DFT results

DFT (r2SCAN) gives Pd3BiAs (space group Immm, orthorhombic) an interband contribution to ε_2 at 3 eV of 12 and an interband contribution to ε_2 at 5 eV of 6.8.
DFT (r2SCAN) gives Sc2InGa2 (space group P4/mbm, tetragonal) an interband contribution to ε_2 at 0.5 eV of 39, an interband contribution to ε_2 at 0.75 eV of 37, an interband contribution to ε_2 at 1 eV of 35, an interband contribution to ε_2 at 1.25 eV of 26, an interband contribution to ε_2 at 1.5 eV of 20 and an interband contribution to ε_2 at 2 eV of 19.
DFT (r2SCAN) gives Sr2TaNb4O9 (space group P4/mmm, tetragonal) an interband contribution to ε_2 at 3 eV of 5.5 and an interband contribution to ε_2 at 5 eV of 3.7.
DFT (r2SCAN) gives Ba3Ir3In (space group Cmcm) an interband contribution to ε_2 at 0.5 eV of 32, an interband contribution to ε_2 at 0.75 eV of 32, an interband contribution to ε_2 at 1 eV of 21, an interband contribution to ε_2 at 1.25 eV of 18, an interband contribution to ε_2 at 1.5 eV of 18 and an interband contribution to ε_2 at 2 eV of 15.
DFT (r2SCAN) predicts that Ni8GaGe2 (space group C2/m, monoclinic) has an interband contribution to ε_2 at 3 eV of 9.1 and an interband contribution to ε_2 at 5 eV of 9.1.
DFT (r2SCAN) gives Y2RuIrAl (space group Imm2) an interband contribution to ε_2 at 3 eV of 17 and an interband contribution to ε_2 at 5 eV of 7.0.
DFT (r2SCAN) gives Sc4Ru7Si6 (space group Im-3m) an interband contribution to ε_2 at 3 eV of 18 and an interband contribution to ε_2 at 5 eV of 9.2.
DFT (r2SCAN) gives La2RhPd3P4 (space group P-4m2, tetragonal) an interband contribution to ε_2 at 0.5 eV of 57, an interband contribution to ε_2 at 0.75 eV of 48, an interband contribution to ε_2 at 1 eV of 34, an interband contribution to ε_2 at 1.25 eV of 19, an interband contribution to ε_2 at 1.5 eV of 14 and an interband contribution to ε_2 at 2 eV of 14.
DFT (r2SCAN) predicts that LiMo6S8 (space group R-3) has an interband contribution to ε_2 at 0.5 eV of 28, an interband contribution to ε_2 at 0.75 eV of 11, an interband contribution to ε_2 at 1 eV of 6.4, an interband contribution to ε_2 at 1.25 eV of 4.0, an interband contribution to ε_2 at 1.5 eV of 5.2 and an interband contribution to ε_2 at 2 eV of 12.
DFT (r2SCAN) gives BaZn2GaSn (space group I4mm, tetragonal) an interband contribution to ε_2 at 0.5 eV of 53, an interband contribution to ε_2 at 0.75 eV of 22, an interband contribution to ε_2 at 1 eV of 14, an interband contribution to ε_2 at 1.25 eV of 15, an interband contribution to ε_2 at 1.5 eV of 19 and an interband contribution to ε_2 at 2 eV of 20.
DFT (r2SCAN) predicts that Zr2Zn3Ga3 (space group Pmmm, orthorhombic) has an interband contribution to ε_2 at 0.5 eV of 8.1, an interband contribution to ε_2 at 0.75 eV of 8.8, an interband contribution to ε_2 at 1 eV of 9.7, an interband contribution to ε_2 at 1.25 eV of 12, an interband contribution to ε_2 at 1.5 eV of 15 and an interband contribution to ε_2 at 2 eV of 19.
DFT (r2SCAN) gives Ba2NiSn3 (space group Fmmm, orthorhombic) an interband contribution to ε_2 at 0.5 eV of 31, an interband contribution to ε_2 at 0.75 eV of 28, an interband contribution to ε_2 at 1 eV of 20, an interband contribution to ε_2 at 1.25 eV of 14, an interband contribution to ε_2 at 1.5 eV of 11 and an interband contribution to ε_2 at 2 eV of 11.
DFT (r2SCAN) predicts that Ni2Pd3Cu (space group P4/mmm, tetragonal) has an interband contribution to ε_2 at 0.5 eV of 83, an interband contribution to ε_2 at 0.75 eV of 42, an interband contribution to ε_2 at 1 eV of 37, an interband contribution to ε_2 at 1.25 eV of 32, an interband contribution to ε_2 at 1.5 eV of 28 and an interband contribution to ε_2 at 2 eV of 18.
DFT (r2SCAN) predicts that ScHfCu2Al4 (space group Amm2, orthorhombic) has an interband contribution to ε_2 at 3 eV of 15 and an interband contribution to ε_2 at 5 eV of 12.
DFT (r2SCAN) predicts that Pt6Cu2In (space group P4_2/mnm, tetragonal) has an interband contribution to ε_2 at 3 eV of 12 and an interband contribution to ε_2 at 5 eV of 5.2.
DFT (r2SCAN) gives YMg7Ag5 (space group Imm2, orthorhombic) an interband contribution to ε_2 at 0.5 eV of 159, an interband contribution to ε_2 at 0.75 eV of 67, an interband contribution to ε_2 at 1 eV of 32, an interband contribution to ε_2 at 1.25 eV of 20, an interband contribution to ε_2 at 1.5 eV of 12 and an interband contribution to ε_2 at 2 eV of 8.2.